Computed values

| Compound | Symmetry | Case | Functional | Remark | Surface energy [J/m2] |
|---|---|---|---|---|---|
| cubic MgZrPdCu | F-43m | (110) facet, 9.1 Å thick film | EAM (force field) | - | 1.40 |
| MnCo5 | P4/mmm | (101) surface, 7.1 Å film | DFT (PBEsol) | doubtful | 3.04 |
| orthorhombic Sn2Ge3SeTe4 | Imm2 | (100) facet, 6.3 Å thick film | TM | doubtful: it includes the strain energy of another functional's geometry | 0.51 |
| orthorhombic Y2CuSe | Cmcm | (100) facet, 15.4 Å thick film | DFT-LDA | doubtful: it includes the strain energy of another functional's geometry | 1.37 |
| tetragonal Ba3Sn2 | P4_32_12 | (100) facet, 9.8 Å thick film | vdW-DF3-opt1 | doubtful: it includes the strain energy of another functional's geometry | 0.67 |
| monoclinic Fe2Pt2Pd5 | C2/m | (010) facet, 5.7 Å thick film | HISS | doubtful: it includes the strain energy of another functional's geometry | 1.56 |
| orthorhombic CsI2Br | Pnma | (001) facet, 14.5 Å thick film | PBEsol+D3(BJ) | doubtful: it includes the strain energy of another functional's geometry | 0.24 |
| Ta4Nb | I4/m | (001) surface, 6.6 Å film | PET-OMat-S (machine-learned potential) | - | 2.53 |
| hexagonal RhZn2Ga | P6_3/mmc | (0001) facet, 11.9 Å thick film | DFT (PBEsol) | - | 1.22 |
| monoclinic MgGeN2 | P2_1/c | (001) facet, 8.3 Å thick film | PET-OMat-S+D3(BJ) (machine-learned potential) | - | 2.13 |
| β-Cr2N | P-31m | (10-10) facet, 16.3 Å thick film | HSE12s | doubtful: it includes the strain energy of another functional's geometry | 2.50 |
| tetragonal ordered CoGa0.8Al0.2 | P4/mmm | (110) facet, 8.0 Å thick film | DFT (PBEsol) | - | 1.87 |
| monoclinic CaYO4 | Cm | (010) facet, 3.7 Å thick film | HSE06 hybrid DFT | doubtful: it includes the strain energy of another functional's geometry | 0.93 |
| HfTaW2Si2 | Fmm2 | (110) surface, 4.4 Å film | HSE06 hybrid DFT | doubtful: it includes the strain energy of another functional's geometry | 2.27 |
| orthorhombic MgTiAu4 | Cmmm | (010) facet, 17.2 Å thick film | MS-PBEl | doubtful: it includes the strain energy of another functional's geometry | 1.65 |
| trigonal IrRhPd | P-3m1 | (10-10) facet, 9.4 Å thick film | DFT (PBEsol) | - | 2.62 |